compound  symmetry  case  theory  remark  average rate of phonon scattering by defects at 2 THz from bond-stiffness changes alone [ns⁻¹]  average rate of phonon scattering by defects at 3 THz from bond-stiffness changes alone [ns⁻¹]  average rate of phonon scattering by defects at 4 THz from bond-stiffness changes alone [ns⁻¹]  average rate of phonon scattering by defects at 6 THz from bond-stiffness changes alone [ns⁻¹]  average rate of phonon scattering by defects at 8 THz from bond-stiffness changes alone [ns⁻¹]  average rate of phonon scattering by defects at 12 THz from bond-stiffness changes alone [ns⁻¹]
3C-SiC  F$\bar{4}$3m  W dopant on a C site (W$_{C}$), charge state +4, off-site W (interstitial–vacancy-like), free-carrier scattering neglected, defect concentration 1×10²⁰ cm⁻³  HSE06 (partly with r2SCAN force constants) + T-matrix and Boltzmann transport  the same calculation in r2SCAN missed its lab check on dopants that give free carriers; the defect's scattering is probably a little low  1.7  17  240  170  210  240